First-principles data

With PW6B95-D3(BJ)//ωB97X-D3(BJ), we obtain for the gas-phase protolysis Hf(N(CH3)2)4 + CH3OH → Hf(N(CH3)2)3(CH3O) + HN(CH3)2 (remark: the same calculation in ωB97M-V missed its lab check on activation energies) an activation enthalpy at 298 K (from separated reactants, singlet path) of -36.8 kJ/mol.

Calculations on the gas-phase protolysis MoO2(acac)2 + (CH3)3CNH2 → MoO2((CH3)3CNH)(acac) + Hacac (Hacac: acetylacetone (enol), acac: acetylacetonate) with ωB97M-V//ωB97X-D3(BJ) (remark: this method missed its lab check on activation energies; the saddle lies below the separated products) yield an activation enthalpy at 298 K (from separated reactants, singlet path) of 12.3 kJ/mol.